DFT results

| compound | functional | remark | result |
|---|---|---|---|
| gas-phase reaction GeCl(NH2)3 → GeCl(NH2)2 + NH2 | CCSD(T)//PBE0-D3(BJ) | not checked against measurements | BDE_298 368.6 kJ/mol |
| gas-phase reaction Ti(OiPr)4 → Ti(OiPr)3 + OiPr | PBE0-D3(BJ) | not checked against measurements | BDE_298 390.6 kJ/mol; reaction entropy change at 298 K, 1 bar 234 J/(mol K) |
| gas-phase reaction Ag(NMe2) → Ag + NMe2 | PBE0-D3(BJ) | not checked against measurements | BDE_298 101.5 kJ/mol; reaction entropy change at 298 K, 1 bar 130 J/(mol K) |
| gas-phase reaction Cr(C6H6)(CO)3 → Cr(CO)3 + C6H6 | r2SCAN-D4//PBE0-D3(BJ) | not checked against measurements; a ground state's spin is unsure | BDE_298 308.3 kJ/mol |
| gas-phase reaction TeH(vinyl) → TeH + vinyl | r2SCAN-D4//PBE0-D3(BJ) | not checked against measurements; spin-orbit coupling is treated only roughly | BDE_298 238.3 kJ/mol |
| the gas-phase reaction SnMe(NH2)3 → Sn(NH2)3 + Me | ωB97M-V//PBE0-D3(BJ) | - | BDE_298 275.1 kJ/mol; reaction Gibbs free energy at 298 K and 1 bar 231 kJ/mol; reaction Gibbs free energy at 500 K and 1 bar 200 kJ/mol; reaction Gibbs free energy at 700 K and 1 bar 168 kJ/mol |
| gas-phase reaction AlHBr2 → AlBr2 + H | r2SCAN-D4//PBE0-D3(BJ) | not checked against measurements | BDE_298 327.0 kJ/mol |
| the gas-phase reaction Lu(NEt2)3 → Lu(NEt2)2 + NEt2 | ωB97M(2)//PBE0-D3(BJ) | not checked against measurements | BDE_298 352.6 kJ/mol |